First-principles data

formula	symmetry	system	theory	remark	result	observed
CaSn2CdO4	Pm, #6	at 1.5 GPa	DFT-LDA	doubtful	directionally averaged hole effective mass (harmonic mean) 1.810 m₀	-
CaFCl	P63/mmc, #194	+2% biaxial strain in the (11-20) plane, other dimensions held	GGA-PBE	-	minimum optical phonon frequency ω_min at the Γ point (imaginary modes negative) -39.61 cm-1; average ε∞ 2.867; directionally averaged long-wavelength refractive index 1.693	unstrained CaFCl (phase not stated): refractive index = 1.668 (at 589 nm, middle principal value)
ZrSn3S8	R-3m, #166	-0.75% biaxial strain in the (0001) plane	GGA-PBE	-	cell volume per atom 24.2 Å^3/atom	-
FePt2Ni	Pmmm, #47	-1.2% uniaxial strain along [001]	MACE-MPA-0 (machine-learned potential)	-	E_strain 1.613 meV per atom; σ (uniaxial, tension positive) -3.229 GPa	-
Rb2InVF6	P-1	-	r2SCAN meta-GGA	-	largest atomic spin magnetic moment 1.860 Bohr magnetons	-
Fe2CoNi	P2/m, #10	-	MACE-MPA-0 (machine-learned potential)	-	minimum optical phonon frequency ω_min at the Γ point (imaginary modes negative) 97.27 cm-1	-
Cu3PSb	P-6m2, #187	at 10 GPa	GGA-PBEsol	-	cell parameter a 3.827 Å; c-axis lattice parameter 6.625 Å; mass density 6.786 g/cm3; average nearest-neighbor distance ⟨dNN⟩ 2.211 Å; shortest bond length from P to its first coordination sphere 2.111 Å; first-shell P bond distance (max.) 2.209 Å	-
low cristobalite (silica)	-	+3% biaxial strain in the (110) plane, other dimensions held	non-SCC DFTB (tight binding)	-	E_strain 3.364 meV per atom; average in-plane stress (tensile positive) 1.324 GPa	-
Sc3In2N5	R-3m, #166	-3% biaxial strain in the (0001) plane	GGA-PBEsol	-	directionally averaged hole effective mass (harmonic mean) 0.399 m₀; E_strain 32.27 meV per atom; average in-plane stress (tensile positive) -15.14 GPa	-
WMoSe4	Pmma	+1% biaxial strain in the (100) plane	PBE+D3(BJ)	-	E_strain 2.593 meV per atom; average in-plane stress (tensile positive) 2.179 GPa	-
NbWS2Se2	P3m1, #156	-	rev-vdW-DF2	-	cell parameter a 3.309 Å; c-axis lattice parameter 12.58 Å; mass density 6.944 g/cm3; average nearest-neighbor distance ⟨dNN⟩ 2.490 Å	-
Ba2LaRuO6	R-3, #148	-	RPBE	not the ground state	formation energy -2.42 eV/atom	-